DFT results

Rb₅BrF₄ in No. 166 | r²SCAN | formation energy -2.66 eV/atom
TlLaSe2 in P63/mmc | r2SCAN+rVV10 | formation energy -1.64 eV/atom
CsBiCdSeS₂ in No. 63 | r2SCAN+rVV10 | formation energy -0.85 eV/atom
half-Heusler ErAuPb | r²SCAN | formation energy -0.80 eV/atom
ordered Ba₀.₂₅Sr₀.₅Ca₀.₂₅ in No. 216 | r²SCAN | formation energy 0.03 eV/atom
BaSnS2 in P21/c | r²SCAN | formation energy -1.51 eV/atom
Ba₃NbAs₃Se in No. 62 | r2SCAN+rVV10 | formation energy -1.36 eV/atom
Zn₂SeBr₂ in No. 119 | HSE06+D3 | formation energy -0.92 eV/atom
Sc₂HfSe₄ in No. 65 | r²SCAN | formation energy -1.77 eV/atom
C15 HfW2 in Fd-3m | r²SCAN | formation energy -0.17 eV/atom
SrGa₂Al₆ in No. 123 | r2SCAN+rVV10 | formation energy -0.17 eV/atom
AcGaF6 in R-3 | r2SCAN+rVV10 | formation energy -3.80 eV/atom
TiS₃ (titanium trisulfide) in No. 11 | r²SCAN | formation energy -1.13 eV/atom
LiPt₂Sb in No. 225 | r²SCAN | formation energy -0.48 eV/atom
Mg₃WO₆ in No. 146 | r2SCAN+rVV10 | formation energy -2.81 eV/atom
ordered TaNiGe₀.₁₂₅Si₀.₈₇₅ in No. 6 | r²SCAN | formation energy -0.57 eV/atom